crystal; space group; theory; remark; energy of mixing ΔE_mix (reference states: LaAlO3 and LuAlO3, both in space group I4/mcm) [meV/atom]
LaLuAl2O6; I-42m; DFT (LDA); doubtful: it includes the strain energy of another functional's geometry; 11.80